DFT results

Task: estimate the BLYP result for Pt5AlSi (P4/mmm, tetragonal).
Answer: density of states within about 0.4 eV of the Fermi level 0.443 states/eV per atom